Calculated properties

With PBE0-D3(BJ), we obtain for the gas-phase reaction Al(SiCl3)Cl2 → AlCl2 + SiCl3 a reactant Al-Si distance to the leaving group of 2.432 Å, a total bond order to the leaving ligand (Wiberg-Mayer analysis) of 0.82, a relaxed force constant of the dissociating bond of 145 N/m, a Bader fragment charge of the leaving ligand before dissociation of -0.63 e and an electronic dissociation energy to unrelaxed fragments of 285 kJ/mol.